Computed values

bare Pd(111), surface Pd atom (bonded to 9 Pd, and to F of the adsorbate; level with the adsorbate-free surface's top heavy atom; one of 3 alike) beside reacted NF3 (split into F2N (on Pd) and F (on Pd)), coverage 0.95 per nm² by PBEsol ΔSCF on r2SCAN+rVV10 geometries (remark: its lab check passed, but had no case like this; other products may be lower) → Pd 3d5/2 binding energy (referenced to the Fermi level, calibrated to one measured line) 334.83 eV, EB(Pd 3d5/2) − EB(substrate Pd 3d5/2) -0.26 eV